Calculated properties

La₂CuZnAl₆ [#99]
functional: r2SCAN
quadrupole coupling size (Zn): 0.504 MHz
highest NQR line (Zn): 0.151 MHz

VMnRuPt [#47]
functional: r2SCAN
mean interband ε2 from 800 to 2500 nm: 36

Mn3Sn2Ge [P6/mmm]
functional: r2SCAN
magnetic moment: 1.3 μB/atom

Li₃Mg₂NpO₆ [#12]
functional: r2SCAN
electron density of states mass: 7.1 m_e
effective density of conduction states at 300 K: 4.8e+20 per cm³
distance to the next conduction band of its spin: 0.06 eV
distance to the conduction bottom of the other spin: 0.48 eV
hole density of states mass: 24 m_e
effective density of valence states at 300 K: 2.9e+21 per cm³